Simulation summary

crystal	case	theory	remark	transition-state destabilization relative to the clean surface, both energies referenced to the gas (positive = less stable) [eV]
(CH3)2NNH2* dissociation into N(CH3)2* and NH2* on Rh(111) with 7.9 preadsorbed NH per nm²	1.01 nm² cell	r2SCAN+rVV10//rev-vdW-DF2	the same calculation in rev-vdW-DF2 missed its lab check on clean surfaces' barriers; the layer rearranges into a higher form than its reference, and a lower one may exist; the slab's lower magnetic state isn't used; it binds differently on the clean surface	1.90